Simulation summary

CrCoFe6Pt2Ni6 in Cm was studied in r2SCAN, where its average DOS within approximately ±0.4 eV of the Fermi level equals 0.889 states/eV per atom, its spin polarisation in the vicinity of the Fermi level equals -42.16 % and its largest local magnetic moment (spin contribution) equals 3.140 μ_B.